Simulation summary

When Co at the Fe position in La-Fe-Sn compound LaFeSn₃ (space group I4mm, #107) (1-in-5 replacement) is calculated with DFT (r2SCAN), the density of states within about 0.4 eV of the Fermi level is 0.533 states/eV per atom.

We ran hybrid DFT (HSE06) on Sr₂Pd₄GeAs₃ (space group C222, #21) and found that its density of states within about 0.4 eV of the Fermi level is 0.413 states/eV per atom.

When the neutral Mg vacancy (site 3 of 3) in Ba-Mg-Ga-Sn compound Ba₂Mg₄GaSn₃ (space group P4̄m2, #115) (30-atom host supercell) is calculated with SOGGA11, the density of states within about 0.4 eV of the Fermi level is 0.427 states/eV per atom.

When Cu₂GeSTe₂ (space group Cm, #8) is calculated with DFT (r2SCAN), the density of states within about 0.4 eV of the Fermi level is 0.297 states/eV per atom.

We ran hybrid DFT (HSE06) on a neutral Cu-on-Au antisite in AuCu3 (space group P63/mmc) (24-atom cell) (remark: doubtful) and found that its density of states within about 0.4 eV of the Fermi level is 0.256 states/eV per atom.

We ran rMS-RPBEl on Sc₅Si₃ (scandium silicide) (space group P6₃/mcm, #193) and found that its density of states within about 0.4 eV of the Fermi level is 0.614 states/eV per atom.

We ran r2SCAN+D3(BJ)-ATM on the neutral Pt vacancy (5-fold site) in Sr-Pt-Ga-Sn compound Sr₂Pt₃Ga₄Sn (space group P4̄m2, #115) (30-atom host supercell) and found that its density of states within about 0.4 eV of the Fermi level is 0.429 states/eV per atom.

We ran hybrid DFT (HSE06) on Ti at the Ta position in Zr₂TaMoC₄ (zirconium tantalum molybdenum carbide) (space group P1, #1) (1-in-4 replacement) (remark: doubtful: the cell isn't fully relaxed) and found that its density of states within about 0.4 eV of the Fermi level is 0.236 states/eV per atom.